{"formula": "aqueous etch step in which H2O, aided by the H2PO4⁻ ion, breaks the Si-O bond of the SiO2 model cluster Si(OH)2F-OSiH3", "case": "extra explicit waters: 3, etchant: 1 M, mechanism: associative", "xc": "ωB97M-V/SMD//B3LYP-D4", "remark": "this method missed its lab check", "reactant complex (RC) electronic energy relative to infinitely separated reactants [kJ/mol]": -60.9, "electronic energy of transition state 1 (silicon–oxygen bond formation) referenced to the infinitely separated reactants [kJ/mol]": -27.4, "electronic energy of adduct IM1 with respect to the separated reactants [kJ/mol]": -37.5, "relative electronic energy of TS2 (H transfer, separated reactants as zero) [kJ/mol]": -29.5, "electronic energy ΔE of intermediate 2 (adduct) referenced to the free reactants [kJ/mol]": -34.2, "relative electronic energy of TS3 (Si–O scission with H transfer, separated reactants = 0) [kJ/mol]": -18.9}
{"formula": "AlH3Cl* → AlH2Cl* + H* on Al/Co-terminated CoAl(110)", "xc": "optB88-vdW//rev-vdW-DF2", "remark": "the same calculation in rev-vdW-DF2 missed its lab check; the barrier may be too low, as DFT didn't follow the whole path", "activation energy (E_a) relative to the adsorbed reactant state [eV]": 0.05}
{"formula": "near-interface trivalent silicon (two Si back bonds, one O back bond), Al2O3 on Si(001)", "case": "0.6 Å into the Si from interface 2, the lower (001) face of Si against Al2O3, total charge +1, reaction: Si-H → bare Si + H in a nearby bond", "xc": "DFT (r2SCAN)", "remark": "one path at one site in one model; the same calculation in HSE06 missed its lab check", "energy of the transition state relative to the neutral passivated site alone and a hole at the valence edge of Si [eV]": 2.43, "energy of the final state relative to the neutral passivated site alone and a hole at the valence edge of Si [eV]": 1.87}
{"formula": "CF2/Si(100)-(2×1)-H (one H bonded to each dimer atom)", "case": "coverage 0.85 per nm², reacted: CHF2 (with H from the surface, on Si)", "xc": "rev-vdW-DF2//r²SCAN+rVV10", "remark": "not checked against measurements; other products may be lower", "ΔE_ads, reactive, from the gas phase (exothermic < 0) [eV]": -2.62}
{"formula": "reduced-density amorphous InGaZnO4 (ρ = 5.53 g cm⁻³)", "case": "O atom (bonded to 1 In, 1 Ga and 2 Zn; 2.10 Å from the defect) at an O vacancy holding one H (charge +1; as H on metal; the missing O was bonded to 3 Ga and 1 Zn; nearest metals Ga at 2.1 Å, Zn at 2.2 Å, Ga at 2.4 Å, Ga at 2.5 Å and Ga at 3.1 Å)", "xc": "LAK on r²SCAN geometries", "remark": "such values missed their lab check; a learned potential made the glass; the structure isn't a minimum in HSE06", "¹⁷O QCC (C_Q) [MHz]": -1.74}
{"formula": "single Ir adatom at a close-packed step on Ir(100)", "xc": "transition-state theory on RPBE with r²SCAN+rVV10's prefactor", "remark": "the same calculation in r2SCAN+rVV10 missed its lab check on barriers", "jump rate per path parallel to the step at its foot, 25 °C [s⁻¹]": 7.4e-05, "jump rate per path parallel to the step at its foot, 100 °C [s⁻¹]": 0.17, "jump rate per path parallel to the step at its foot, 250 °C [s⁻¹]": 1100, "jump rate per path parallel to the step at its foot, 400 °C [s⁻¹]": 150000}
{"formula": "dissociation of adsorbed CHCHCHCHCHO into adsorbed CHCHCHCHCO and H on Rh(111)", "xc": "optB88-vdW//rev-vdW-DF2", "remark": "not checked against measurements", "surface reaction energy ΔE, each adsorbate in its own cell [eV]": -0.35}
{"formula": "gaseous P4", "case": "name: tetraphosphorus", "xc": "B2GP-PLYP-D3(BJ)//ωB97X-D3(BJ)", "remark": "not checked against measurements", "IE_ad [eV]": 9.02, "adiabatic electron affinity (AEA) [eV]": 0.17, "E(neutral) − E(anion) at the anion's equilibrium geometry [eV]": 1.24}